DFT results

Within PBEsol, hexagonal ZrTa<sub>2</sub>GaC<sub>2</sub> (space group P6<sub>3</sub>mc) is found to have an atomic volume of 13.7 Å^3/atom.

Within PET-OMAD-S (machine-learned potential), Sc2HfIn3 (space group P4/mmm) is found to have a G<sub>H</sub> of 42.19 GPa, an aggregate Young's modulus Y (VRH) of 107.4 GPa, a second-order elastic constant C<sub>11</sub> of 122.3 GPa, a second-order elastic constant C<sub>12</sub> of 47.01 GPa, a second-order elastic constant C<sub>13</sub> of 63.38 GPa and a second-order elastic constant C<sub>33</sub> of 116.8 GPa.

Within HSE12s, cubic Y<sub>6</sub>InBiO<sub>2</sub> (space group Fm-3m) is found to have an average DOS within approximately ±0.4 eV of the Fermi level of 0.767 states/eV per atom, a G<sub>H</sub> of 23.62 GPa, an aggregate Young's modulus Y (VRH) of 64.83 GPa, a highest Γ-point phonon frequency of the simulation cell of 358.4 cm⁻¹, a mixing energy relative to Y<sub>3</sub>InO and Y<sub>3</sub>BiO in the Pm-3m structure of 4.960 meV atom⁻¹ and a VRH Poisson's ratio of 0.372.

orthorhombic Ta<sub>3</sub>W<sub>3</sub>Li<sub>4</sub> (space group Amm2) was studied in HISS, where its average DOS within approximately ±0.4 eV of the Fermi level equals 0.558 states/eV per atom.

rhombohedral In<sub>6</sub>WO<sub>12</sub> (space group R-3) was studied in PBE0, where its calculated band gap equals 4.42 eV.

Within PBEsol, tetragonal Ir<sub>5</sub>Al<sub>4</sub>Ge (space group P4/mmm) (uniaxial strain ∥ [110]: -1%) is found to have a cell length a of 2.915 angstrom, a crystallographic density D<sub>x</sub> of 13.96 g/cc, a mean nearest-neighbour distance of 2.596 angstrom, a minimum distance from Al to its nearest neighbors of 2.578 angstrom and a largest Al–ligand distance in the first coordination shell of 3.301 angstrom.

Within PBEsol, rhombohedral CdGaAsS (space group R3m) (remark: without LO-TO splitting) is found to have a top zone-centre optical mode of 309 cm⁻¹.

Within PBEsol, MgO2 (space group Pa-3) (-0.5% biaxial strain in the (001) plane) is found to have a ΔE vs. the undeformed cell of 0.553 meV atom⁻¹ and a ⟨σ<sub>∥</sub>⟩ (tension positive) of -1.478 GPa.